{"formula": "Mo(PhMe) adsorbed on Mo(110) precovered with 9.1 O per nm²", "case": "1.75 nm² cell", "xc": "rev-vdW-DF2", "shortest bond from adsorbate Mo to surface Mo [angstrom]": 2.71, "maximum Mo–C bond distance in the adsorbate [angstrom]": 2.39, "maximum C-C bond length within the adsorbate [angstrom]": 1.50}